Compound & System & Theory & Remark & Net Ru growth per cycle (200 °C) [atoms/nm²] \\
\hline
thermal Ru ALD (Ru(acac)2(CO)$_2$ + Al(CH$_3$)$_3$) on Ru(10$\bar{1}$5) & doses: 10 Pa for 2 s then 100 Pa for 10 s, with 5 s purges, acac: acetylacetonate & a mean-field microkinetic model on optB88-vdW//rev-vdW-DF2 (worse than guessing on published processes) & this model missed its lab check; every site acts as a step edge in the model; the precursor already loosens a ligand as it lands; the model has no sink for the precursor's carbon, so any that stays limits growth; no growth of Ru, with solid C favoured; that may be false, as this functional puts deposition too far uphill; not yet steady & 0.00 \\